First-principles data

According to ωB97M-V//r2SCAN+rVV10, the reaction O-H* + Mo(NMe2)4 → O-Mo(NMe2)3* + HNMe2 (Mo(NMe2)4 = tetrakis(dimethylamido)molybdenum) on amorphous HfO2 with 6.7 OH per nm² (1.19 nm² cell) (remark: r2SCAN+rVV10 missed its lab check on barriers; a spin crossing wasn't calculated; a structure isn't fully relaxed; its electronic state is in doubt; one patch of a glass that a learned potential made; the path was followed in a higher electronic state) has an energy barrier with respect to the adsorbed state of 0.27 eV. According to ωB97M-V//r2SCAN+rVV10, the reaction Hf(OtBu)4 → Hf(OtBu)3* + OtBu* (opening one of the surface's Si-N bonds; Hf(OtBu)4 = tetrakis(tert-butoxo)hafnium) on amorphous Si3N4 with 4.3 F and 4.3 NH per nm² (1.16 nm² cell) (remark: r2SCAN+rVV10 missed its lab check on barriers; a higher saddle may lie on the way; crowded by its periodic images; its edge-sharing tetrahedra may be unusually reactive; one patch of a glass that a learned potential made; the slab has a lower form) has an energy barrier with respect to the adsorbed state of 0.58 eV and a TS energy relative to separated reactants of -0.83 eV. According to optB88-vdW//r2SCAN+rVV10, the reaction Ir(MeCp)(chd) → C12H14Ir* + H* (by C-H scission; Ir(MeCp)(chd) = (1,3-cyclohexadiene)(methylcyclopentadienyl)iridium) on Ru(0001) (clean surface) (1.01 nm² cell) (remark: r2SCAN+rVV10 missed its lab check on barriers; a higher saddle may lie on the way; crowded by its periodic images; the adsorbed molecule has a nearly broken bond) has an energy barrier with respect to the adsorbed state of 0.94 eV. At the optB88-vdW//r2SCAN+rVV10 level, the reaction Hf(NO3)4 → Hf(NO3)3* + NO3* on wz-CoO(0001) with 5.7 bridging OH nm⁻², as a model of the native oxide on cobalt (1.40 nm² cell) (remark: r2SCAN+rVV10 missed its lab check on barriers; a lower path may exist; includes a rearrangement of the surface; the adsorbed molecule has a nearly broken bond; this method nearly closes the oxide's gap) shows an energy barrier with respect to the adsorbed state of 0.82 eV. According to rev-vdW-DF2//r2SCAN+rVV10, the reaction C4H9S* + H2O → BuSH + OH* at a full inhibitor layer of butanethiol (bound by BuSH → C4H9S* + ½ H2; 5.4 per nm²) on Pt(111) (clean surface) (1.67 nm² cell) (remark: r2SCAN+rVV10 missed its lab check on layers' densities and losses; the reference surface relaxed to a lower form) has an energy barrier with respect to the adsorbed state of 1.84 eV, a TS energy relative to separated reactants of 1.68 eV, a reaction energy to the adsorbed products, relative to the separated reactants of 1.66 eV, an overall energy change of reaction from isolated reactants to isolated products of 1.93 eV and a byproduct desorption energy, E_des of 0.27 eV. At the r2SCAN+rVV10 level, the reaction Mo(PhEt)2 → C16H19Mo* + H* (by C-H scission, on the surface's metal atoms; Mo(PhEt)2 = bis(ethylbenzene)molybdenum) on bare cubic TaN(100), distorted (1.54 nm² cell) (remark: this method missed its lab check on barriers; a higher saddle may lie on the way; a structure isn't fully relaxed; the adsorbed molecule has a nearly broken bond; the ideal slab's distortion is peculiar to this cell) shows an energy barrier with respect to the adsorbed state of 0.68 eV. According to r2SCAN+rVV10, the reaction MoO2Cl2 → MoO2Cl2* (between the inhibitors) at a full inhibitor layer of butanethiol (bound by BuSH → C4H9S* + ½ H2; 6.1 per nm²), less one molecule per cell, on bare W(110) (1.48 nm² cell) (remark: not checked against measurements; the adsorbed precursor is ionized, so this holds only at about one per cell; the inhibitors move aside, over an unknown barrier; the reference layer relaxed to a lower form; the top may be a constrained point on the way into the layer) has an energy barrier with respect to the adsorbed state of 0.11 eV. According to r2SCAN+rVV10, the reaction C2F3O2* → C2F3O* + O* at a full inhibitor layer of CF3COOH (bound by CF3COOH → C2O2F3* + ½ H2; 5.6 per nm²) on bare TiN(100) surface (1.78 nm² cell) (remark: this method missed its lab check on layers' densities and losses) has an energy barrier of 2.64 eV.